## vapor-phase conversion of GeH4 and SiCl4 into GeH3Cl and SiHCl3 by exchange of ligands
CCSD(T)//ωB97X-D3(BJ) results
remark: not checked against measurements; its basis overbinds saddles with such heavy atoms, so the barrier is probably too low
ΔH‡(298 K) relative to separated reactants on the singlet surface: 209.3 kJ/mol

## low-density amorphous structure of InGaZnO4 at 5.53 grams per cubic centimetre, Zn atom (bonded to 3 O; to 4 O without the defect; 1.69 Å from the defect) at an O vacancy with one H 2.7 Å away (charge -1; as H on metal; the missing O was bonded to 2 In and 1 Zn; the metals nearest to the vacant site are Zn at 1.7 Å, In at 1.7 Å, In at 2.3 Å, Zn at 3.2 Å and In at 3.3 Å)
HSE06 on r²SCAN geometries results
remark: such values missed their lab check; a learned potential made the glass; metals trap two of the electrons, and in HSE06 such forms are almost never as stable as charge +1; the sign means little, as η is near 1
QCC C_Q for Zn-67: 10.7 MHz

## amorphous oxide with a metal composition of In:Ga:Zn = 1:3:6, O atom (bonded to 3 In and 1 Zn; 3.81 Å from the defect) at an O vacancy (charge +2; the missing O was bonded to 1 Ga and 3 Zn; nearest metals Zn at 2.0 Å, Zn at 2.1 Å, Zn at 2.1 Å, Ga at 2.5 Å and Zn at 3.2 Å)
r2SCAN results
remark: not checked against measurements; a learned potential made the glass; without the cell's charged background, about 0.2 eV higher per unit of positive charge; with the core hole its sign may differ
O 1s binding energy shift in the initial-state approximation, relative to the O mean in the pristine film: -0.01 eV
initial-state O 1s core-level binding energy shift relative to the same atom in the defect-free structure: 0.15 eV

## 180° domain wall on (010) in ferroelectric orthorhombic Pca2_1 ZrO2 with N substituted for O at the wall, tetragonal order parameter of equal sign on both sides, polar layers in registry, charge q = -1, defect at (0.25, 0.25, 0.25) referred to the nonpolar parent cell, O site (CN 4), 54 Å² of wall per defect, wall moves by O shifting within its tetrahedral cation cage
HSE06 on r²SCAN+rVV10 geometries results
remark: not checked against measurements; uncorrected for its images' field, which can attract the wall
energy barrier for the domain wall to step through the defect in the easier direction: 0.252 eV
energy barrier for the DW to step through the point defect, hard direction of motion: 0.253 eV
overall DW propagation barrier across the defect site (easier direction): 0.275 eV
overall energy barrier for the domain wall to pass the defect, harder direction: 0.275 eV

## breaking of the Si-O bond in a cluster model of SiGe, SiH(GeH3)2-OH, on reaction with H3PO4 in the aqueous phase, 1 M etchant, +3 explicit H2O, direct reaction, no adduct formed
ωB97M-V/C-PCM//B3LYP-D4 results
remark: this method missed its lab check
Gibbs free energy of the reactant complex relative to the separated reactants at 25 °C: 19.9 kJ/mol
G_rel(TS) referenced to separated reactants, Si-O bond making, Si-O bond breaking plus H transfer, 25 °C: 57.5 kJ/mol
Gibbs energy ΔG of the post-reactive complex relative to the reactants at infinite separation (25 °C): 12.0 kJ/mol

## F on O's site in amorphous In-Ga oxide (In:Ga = 1:1), mean over sites
r2SCAN results
remark: a learned potential made the glass; not checked against measurements; the sites that gave a value needn't be typical
Fermi level, counted upwards from the conduction band minimum, at which the ion takes two electrons and parts into a neutral O vacancy and a distant ion (charge +1): 0.73 eV

## vacant O site near the boundary between non-crystalline HfO2 and non-crystalline SiO2, 0.6 Å into the amorphous HfO2 from interface 2, total charge +2, reaction: H in the O vacancy + H on a nearby anion → the vacancy + H2
r2SCAN results
remark: one path at one site in one model; may include a change elsewhere in the stack; an end point may not be fully relaxed; the reactants have a lower arrangement; the products have a lower arrangement; only H's modes are counted; not checked against measurements
ΔE_ZPE‡ (forward, H): -0.151 eV
ZPE correction to the forward barrier (D): -0.107 eV
zero-point energy correction to the reverse barrier for hydrogen: -0.016 eV
ΔZPE of the reverse barrier with deuterium: -0.011 eV
change in reaction energy due to zero-point energy, for hydrogen: -0.135 eV
zero-point vibrational energy (ZPVE) correction to the energy of reaction, deuterium case: -0.095 eV

## MgZn3Se4 (P-43m, cubic), point defect As_i, ordered alloy
HSE06 results
remark: the guest may have taken a host atom's site
d_min(As–Se), q = +3: 2.38 Å

## an extra O atom in amorphous Ni55W45, in one cell, at the highest saddle of the easiest endless path, with nearby atoms Ni 1.85, W 2.04, W 2.05, W 2.07, Ni 2.14, W 2.49 Å away, without zero-point energy
r2SCAN results
remark: not checked against measurements; the glass itself settled at a site, which makes this unsure; a most stable site has a host atom moved to another place, and a lower one may have been missed; for H in metallic glasses such barriers are mostly above the measured ones; a learned potential made the glass
Ea,diff: 1.79 eV

## Mn at the (221)[1-10] Σ9 STGB of fcc Rh, replacing Rh, 2.31 solute atoms per nm²
r²SCAN + Landauer transport results
remark: this method missed its lab check on pure metals' clean boundaries; what a magnetic solute adds depends strongly on the functional; may not be converged
RA of the spin-up channel alone: 0.943 fΩ m²
spin-down channel area-specific resistance: 1.05 fΩ m²

## amorphous SiO2 with 4.1 OH per nm², band of the C-C stretch of CH bonded to two C and Hf (2 modes per cell) at the reacting site after the step O-H* + (O)2Hf(C5H5)(NMe2)* → (O)3Hf(C5H5)* + HNMe2 (earlier: HfCp(NMe2)3 binds at O-H and loses NMe2 as HNMe2, then the grafted group loses NMe2 as HNMe2 to another O-H), 1.5 nm² cell
PBEsol results
remark: not checked against measurements; one small patch, and a learned potential made the glass; the product may have lower forms
infrared intensity per cell for polarization perpendicular to the surface: 0.0 km/mol

## interstitial Si near the interface of Si4O5N2 on Si(001), 4.4 Å into the amorphous Si4O5N2 from interface 1, bonded to 1 N + 1 O at charge +2, bonded to 1 H + 1 N + 1 O + 1 Si at charge 0
HSE06 results
remark: one site in one model; one charge is only metastable; this method missed its lab check
Fermi energy relative to the Si VBM at which charge states +2 and +1 are equally stable: -0.45 eV
trap depth below the Si conduction band, +2/+1 transition: 1.58 eV
+2/+1 trap level above the valence band edge of amorphous Si4O5N2: 1.91 eV
thermodynamic transition level (+2/+1), energy below the conduction band minimum of amorphous Si4O5N2: 4.10 eV